PBEsol on HSE06 geometries gives Ag on Hf's site in monoclinic HfO2 (P21/c) (charge 0, spin 1/2, about C1 symmetry, nucleus: O with 1 Ag at 1.97 Å and 2 Hf at 2.09 to 2.12 Å, 2.76 Å from the atom with the most spin) an isotropic ¹⁷O hyperfine constant A_iso of -5.09 MHz, an anisotropic part b of the ¹⁷O hyperfine interaction (A∥ = a_iso + 2b) of -4.71 MHz, a quadrupolar coupling constant χ of oxygen-17 of -6.68 MHz and a N↑ − N↓ in the atom's Voronoi cell of 0.028 electrons.
PBEsol with a finer k-mesh on r²SCAN+rVV10 geometries gives a short-circuited metal-ferroelectric-metal capacitor with (001)-oriented Pca21 Hf₀.₅Zr₀.₅O₂ and RuAl(110) electrodes (8 cation planes thick, ordered alloy, CsCl-type RuAl strained to fit the film, abrupt single-domain model, polarization counted from cubic fluorite, with 1 O added for each outermost cation at its top interface, polarized away from the top interface) (remark: the same calculation in HSE06 missed its lab check; an electrode reconstructed) an electron Schottky barrier height with polarization pointing away from the interface of 1.44 eV, a Φ_n (P pointing toward the interface) of 1.50 eV, a hole Schottky barrier height with polarization pointing away from the interface of 2.61 eV and a Φ_p (P pointing toward the interface) of 2.55 eV.
PBEsol ΔSCF on r²SCAN+rVV10 geometries predicts that a C atom (bonded to O and 2 C) of intact adsorbed acetylacetone (enol) on bare GaN(10-10) (coverage 1.01 per nm²) (remark: its lab check passed, but had no case like this; at best metastable, as a reacted form is lower; less sure, as electrons probably drifted into a level that the hole pulls down) has a C 1s core ionization energy (relative to the vacuum level of the surface with no adsorbate, calibrated using one experimental peak) of 291.78 eV.
r²SCAN on HSE06 geometries predicts that a defect pair of substitutional carbon on the silicon site and substitutional sulfur on the oxygen site in alpha-quartz SiO₂ (charge -1, spin 1/2, about C1 symmetry, nucleus: Si with 4 O at 1.61 to 1.63 Å, 2.62 Å from the atom with the most spin) (remark: a lower, rearranged state exists) has a N↑ − N↓ in the atom's Voronoi cell of 0.005 electrons.
r²SCAN-D4/SMD//B3LYP-D4 predicts that the aqueous cleavage of the Si-Ge bond of Si(OH)2-Ge on an edge of a ten-atom cage cut from silicon and capped with H, as on a (100) face, with Si elsewhere (a cluster model of SiGe) by F⁻ (with 3 extra explicit water molecules and 1 M etchant, via an associative route) (remark: this method missed its lab check; ωB97M-V's barriers for Ge and SiGe are far above those from measured etch rates) has a Gibbs free energy of activation ΔG‡ at 25 °C for the greatest climb from the reactants or any previously reached minimum of 29.1 kJ mol⁻¹ and a log10 of the per-bond transition state theory rate in s⁻¹ at 25 °C in 1 M etchant of 7.7.
r²SCAN ΔSCF on HSE06 geometries gives an O atom (bonded to 1 Si at 1.59 Å and 1 Ga at 1.80 Å with an angle of 126°; 4.1 Å from the defect's centre; 0.9 Å into the amorphous SiO2 from the interface at the Ga face (0001) of GaN) at an N vacancy with added O (charge 0; spin moment 1 μB; 1.4 Å into the GaN from the interface at the Ga face (0001) of GaN) in a stack of SiO₂ on the polar planes of GaN (remark: atoms' shifts narrowly missed their lab check; one small model of the interface; the mean of any spin-split line) an O 1s binding energy shift relative to the average inside the defect-free amorphous SiO₂ of -1.62 eV.
r²SCAN on PBEsol geometries predicts that rhenium atoms randomly occupying molybdenum lattice sites in Mo (Im3̄m) (c = 6.0/100 per lattice site) has an approximate Mo share of the projected DOS at the Fermi level of 93 % and an approximate Re share of the projected DOS at the Fermi level of 7 %.
harmonic transition-state theory on optB88-vdW//rev-vdW-DF2 predicts that the reaction Ir(acac)(CO)2* + O* → Ir(CO)2* + CH3C(O)2CHC(CH3)O* on Ir(111) precovered with 7.4 O per nm² (1.61 nm² cell, acac: acetylacetonate) (remark: the same calculation in rev-vdW-DF2 missed its lab check on clean surfaces' barriers; the barrier may be far too high, as the path may not begin at the reactant's lowest pose; the barrier may be too low, as DFT didn't follow the whole path; DFT didn't follow the whole path; may be too fast, as any rise to the separated fragments isn't counted) has a log10 of the forward rate constant in s⁻¹ at 200 °C, per site at unit coverages of -16.3, a log10 of the forward rate constant in s⁻¹ at 300 °C, per site at unit coverages of -11.3 and a log10 of the forward rate constant in s⁻¹ at 400 °C, per site at unit coverages of -7.8.